Compound, Case, Theory, Average Be–N bond length over 3 bonds to the defect Be [Å]
wurtzite aluminum nitride, "Mg–Be defect pair (Mg_Al–Be_Al), charge 0, C1 symmetry", RPBE at r²SCAN's lattice, 1.705